{"compound": "4Ha-NbSe2", "method": "r2SCAN+rVV10", "average partial charge on niobium by Bader partitioning [e]": 1.56, "average partial charge on selenium by Bader partitioning [e]": -0.78}
{"compound": "Ca2NiGa7", "space_group": "P-4m2, no. 115", "method": "r²SCAN", "average partial charge on calcium by Bader partitioning [e]": 1.39, "average partial charge on nickel by Bader partitioning [e]": -0.46, "average partial charge on gallium by Bader partitioning [e]": -0.33}